According to r²SCAN-D4/SMD//B3LYP-D4 with 12 explicit outer waters, the aqueous equilibrium [RuO2F2(H2O)2] + HF ⇌ [RuOF3(OH)(H2O)] + H2O (remark: not checked against measurements, and ωB97M-V/SMD's mean absolute error on binding constants is 1.8 log units; a closed shell was kept, though an open one is lower) has a decadic logarithm of K<sub>eq</sub> at 25 °C of -14.1.

At the rev-vdW-DF2 level, CHNC(CH₃)NC* → CNC(CH₃)NC* + H* on Co/Si-terminated CoSi(100) shows a length of the breaking C-H bond in the transition state of 1.42 Å, a rigid-slab imaginary frequency at the first-order saddle point, given as a positive number of 337 cm-1, a net Bader charge on the adsorbate in the activated complex of -0.99 e and a ZPE correction to E<sub>a</sub>,fwd of -0.15 eV.

At the r²SCAN+rVV10 level, monoclinic (P21/c) Hf0.5Zr0.5O2 with Mg on 6.25% of the cation sites and compensating vacancies on 3.12% of the O sites (clamped to the polar phase's (111) plane at 0% biaxial strain, in its own lowest orientation, one quasi-random Hf15Zr15Mg2O62 cell) (remark: the monoclinic phase is strongly distorted) shows a Bader charge of Mg (average) of 1.77 e, a Bader charge of Hf (average) of 2.72 e, a Bader charge of Zr (average) of 2.69 e and a Bader charge of O (average) of -1.37 e.

According to r²SCAN+rVV10, a shorted SrRuO<sub>3</sub>(001)/BaTiO<sub>3</sub>(001)/SrRuO<sub>3</sub>(001) MFM stack (tetragonal P4mm ferroelectric, RuO<sub>2</sub> electrode termination) (17 cation layers, BaO-terminated, -3% biaxial strain, cubic perovskite SrRuO<sub>3</sub> strained to match the film, abrupt interfaces, single domain, layers numbered from the interface the polarization points away from) (remark: not checked against measurements) has an average Bader charge of the cations in cation plane 7 of 1.56 e, an average Bader charge of the cations in cation plane 8 of 2.28 e, an average Bader charge of the cations in cation plane 9 of 1.56 e, an average Bader charge of the cations in cation plane 10 of 2.28 e, an average Bader charge of the cations in cation plane 11 of 1.56 e and an average Bader charge of the cations in cation plane 12 of 2.28 e.

According to ωB97X-D3(BJ), gaseous GaH2(OSiMe3)⁻ (doublet, anion of: dihydrido(trimethylsiloxo)gallium) has a zero-point vibrational energy (ZPVE) of 3.458 eV.

At the transition-state theory with Eckart tunneling on ωB97M-V//ωB97X-D3(BJ) level, Ni(CH<sub>2</sub>CHCH<sub>2</sub>)<sub>2</sub> + Si<sub>2</sub>H<sub>6</sub> → Ni(CH<sub>2</sub>CHCH<sub>2</sub>)(SiH<sub>3</sub>) + SiH<sub>3</sub>CH<sub>2</sub>CHCH<sub>2</sub> (silylation, gas phase) (remark: not checked against measurements; overstated, as the saddle lies below the reactants) shows a base-10 logarithm of the limiting high-pressure rate constant k<sub>∞</sub> in cm³ molecule⁻¹ s⁻¹ at 100 °C of -19.4, a base-10 logarithm of the limiting high-pressure rate constant k<sub>∞</sub> in cm³ molecule⁻¹ s⁻¹ at 200 °C of -16.9, a base-10 logarithm of the limiting high-pressure rate constant k<sub>∞</sub> in cm³ molecule⁻¹ s⁻¹ at 300 °C of -16.2 and a base-10 logarithm of the limiting high-pressure rate constant k<sub>∞</sub> in cm³ molecule⁻¹ s⁻¹ at 400 °C of -15.9.

According to DFT (r2SCAN), Ga substituting for B (GaB) in Al<sub>7</sub>BN<sub>8</sub> [Cm, no. 8] (ordered phase of the alloy) has a minimum Ga–N interatomic distance in charge state 0 of 1.94 Å and an off-centre displacement of the Ga atom at charge 0 of 0.06 Å.

According to ωB97M-V/SMD//B3LYP-D4 with 12 explicit outer waters, the aqueous half-reaction [MoO2F2(H2O)2] + H⁺ + e⁻ ⇌ [MoOF2(OH)(H2O)2] (remark: the method's mean absolute error on like measurements is 0.19 V) has a standard potential E° vs. SHE of 0.45 V.

According to r²SCAN+rVV10, one Xe atom in low-density a-SiO<sub>2</sub> (at the migration bottleneck of one glass model, inside a ring with 9 Si and 9 O members, centred 2.69 Å from the nearest atom before gas insertion, tightest contact 3.06 Å from guest Xe to host O) (remark: the glass is a bond-switching model; the top is approximate, as no saddle converged) has a jump length across the barrier of 6.0 Å, a max. net displacement of a matrix atom in the diffusion jump of 0.2 Å, an energy barrier for that single jump from its higher-energy side at coarser settings of 0.22 eV and a hopping barrier for that one jump from its deeper minimum, using coarser settings of 0.57 eV.

At the hybrid DFT (HSE06) level, a Si dangling bond (backed by two Si and one O) with added H near the interface of Al2O3 on Si(001) (0.6 Å into the Si from interface 2, the lower (001) face of Si against Al2O3) (remark: one site in one model; a lower structure may be missing; this method missed its lab check) shows a binding energy of H relative to a free H atom (positive if bound), charge state 0 before and after binding of 3.49 eV, an energy gained on binding a free hydrogen atom when the Fermi level lies at the valence band maximum of silicon of 3.18 eV, a hydrogen binding energy referenced to the free atom for a Fermi level in the middle of the silicon band gap (positive when bound) of 3.43 eV and a dissociation energy to release a free H atom with the Fermi level at the CBM of Si (positive if bound) of 2.87 eV.

At the rev-vdW-DF2 level, the reaction SiH* → H* + Si* on Si-terminated C49-TiSi2(021) (axes a < c < b) shows a length of the breaking Si-H bond in the transition state of 2.14 Å, a rigid-slab imaginary frequency at the first-order saddle point, given as a positive number of 139 cm-1, a net Bader charge on the adsorbate in the activated complex of -0.37 e and a ZPE correction to E<sub>a</sub>,fwd of -0.07 eV.

At the DFT (PBEsol) level, HfO<sub>2</sub> in the polar orthorhombic Pca2_1 phase (coherently strained (101) film, +3% biaxial, single ferroelectric domain, 1-axis long, 3-axis parallel to the fluorite-referenced polarization) (remark: not checked against measurements) shows an elastic constant C<sub>44</sub> of 77 GPa, an elastic constant C<sub>55</sub> of 42 GPa and an elastic constant C<sub>66</sub> of 101 GPa.

At the r²SCAN + Landauer transport level, Cl substituting for Si at the Σ9 (221)[1-10] symmetric tilt grain boundary in fluorite CoSi2 (2.36 solute atoms per nm²) (remark: this method missed its lab check on pure metals' clean boundaries; may not be converged) shows a ΔRA relative to the clean boundary of -0.13 fΩ m², a RA product of 1.86 fΩ m², a mean electron reflectivity of 60.1 % and a conductance per area from the Landauer formula of 0.3239 ×10¹⁵ S/m².

At the BEEF-vdW on rescaled rev-vdW-DF2 geometries level, a single germanium solute atom on a substitutional site 4.0 Å below the (110) surface of rhodium (remark: the same calculation in rev-vdW-DF2 missed its lab check on pure metals) shows an E<sub>f</sub>(Ge_Rh) with respect to solid Ge and Rh of -0.84 eV and an energy change on moving the impurity to this site from an equivalent site 5.2 Å below the surface of -0.03 eV.

According to LAK on r²SCAN geometries, a Zn atom (neighbours O at 1.85, 1.90 and 1.94 Å; nearest metal Ga at 2.99 Å; 2.65 Å from the defect) at interstitial H (charge +1; as a hydroxyl; nearest metals Ga at 2.4 Å, Zn at 2.5 Å, Zn at 2.7 Å, Zn at 2.7 Å and Zn at 3.2 Å) in low-density amorphous InGaZnO<sub>4</sub> (4.75 g/cm³) (remark: such values missed their lab check; a learned potential made the glass) has a C_Q(⁶⁷Zn) of 51.2 MHz and an EFG tensor asymmetry of 0.47.

At the hybrid DFT (HSE06) level, one Ge adatom on unsupported puckered single-layer GeSe (remark: the same atoms are lower as another defect; not checked against measurements) shows a binding energy of the free neutral atom to the sheet (positive if bound) of 2.16 eV.

At the r²SCAN+rVV10 level, dicobalt hexacarbonyl tert-butylacetylene adsorbed on a free monolayer of h-BN (coverage 0.74 × 10¹⁴ cm⁻², molecular state) shows a net QTAIM charge of the adsorbate of -0.03 e and an adsorbate-induced shift of the vacuum level of 0.22 eV.

According to PBEsol + defect scattering theory, Zr on Mo's site in MoSi2 [I4/mmm] (remark: not checked against measurements; only the initial slope, as a whole at.% may add far less; may not be converged with the cell's size) has a Tr(Δρ<sub>0</sub>)/(3c) (c → 0) of 84.4 μΩ cm per at.%.

According to ωB97M-V//r²SCAN+rVV10, HfCl4 adsorbed on a full inhibitor layer of acetylacetone (enol) (bound by Hacac + OH* → C5H7O2* + H2O; 3.1 per nm²), less one molecule per cell, on a-Ta<sub>2</sub>O<sub>5</sub> with an OH site density of 4.7 sites/nm² (slab cell with a surface area of 1.27 nm²) (remark: not checked against measurements; one patch of a glass that a learned potential made; the slab has a lower form) has an adsorption energy for molecular (undissociated) adsorption, negative if favourable of -2.71 eV.

At the ωB97M-V/SMD//B3LYP-D4 with no outer waters level, the aqueous conversion of [Sn(OH)2(H2O)] (distorted trigonal pyramidal, singlet) to [Sn(OH)2(H2O)2] (seesaw, singlet) (balancing H2O in the liquid state) (remark: not checked against measurements) shows a ΔG⦵ at 25 °C of 9.6 kJ/mol.

At the DFT (PBEsol) level, wurtzite Al0.67Sc0.33N with Mg on 4.17% of the cation sites and O on 4.17% of the anion sites (stress-free, one quasi-random Al30Sc16Mg2N46O2 cell) shows an ε<sub>⊥</sub>^S (static, E ⊥ c) of 9.87 and a static k value along c at fixed strain of 14.95.

According to ωB97M-V//ωB97X-D3(BJ), gaseous AuH (name: gold monohydride) has a multiplicity of the electronic ground state of 1.

According to rev-vdW-DF2, CH<sub>2</sub>C(a) → CHC(a) + H(a) on the Si-terminated (10-12) face of TaSi<sub>2</sub> (remark: this method missed its lab check; the surface itself rearranges) has an activation energy (E<sub>a</sub>) relative to the adsorbed reactant state of 1.13 eV.

According to PBEsol on HSE06 geometries, a substitutional Pt impurity next to a substitutional C impurity (PtSi–CSi) in elemental silicon-I (charge -1, spin 1/2, about Cs symmetry, nucleus: Si with 4 Si at 2.35 to 2.37 Å, 5.96 Å from the atom with the most spin, mean of 2 alike) (remark: the isotropic part lacks core polarization) has an A<sub>iso</sub>(²⁹Si) of -31.4 MHz and a silicon-29 dipolar hyperfine coupling constant (A∥ − A<sub>iso</sub>)/2 of -1.37 MHz.